Computed values

tetragonal Al5 Ni2 Pt2 Ru1 in P4mm, (110) slab, 4.2 Å film / r²SCAN+rVV10 / surface energy: 1.9 J/m²
tetragonal Ga1 In3 Zr12 in P4/mmm / r²SCAN / cell length a: 4.437 Å / c-axis lattice parameter: 17.72 Å